cubic BaBiHfNaO6 in F-43m was studied in revPBE (remark: doubtful: it includes the strain energy of another functional's geometry), where its E_f equals -2.1 eV per atom.
Within r2SCAN, trigonal Hg3SeTe5Zn3 in P3m1 (+1% (0001) biaxial strain) is found to have a lattice parameter along the a axis of 4.464 Å, a length of lattice vector c of 21.82 Å, a mass density of 6.679 g/cc, a mean NN distance of 2.686 Å, a shortest Hg–neighbor distance in the first coordination shell of 2.671 Å and a longest center-to-vertex distance in the Hg coordination polyhedron of 2.817 Å.
Within PBEsol, a two-dimensional (2D) nanosheet of MoSe4Ta is found to have a density of states within about 0.2 eV of the Fermi energy of 0.596 states/eV per atom.
Within PBEsol, orthorhombic InO4Sb3Se2 in Amm2 is found to have a lattice parameter along the a axis of 5.239 Å, a unit cell dimension b of 5.240 Å, a length of lattice vector c of 12.07 Å, a mass density of 7.039 g/cc, a mean NN distance of 2.340 Å and a shortest O–neighbor distance in the first coordination shell of 2.141 Å.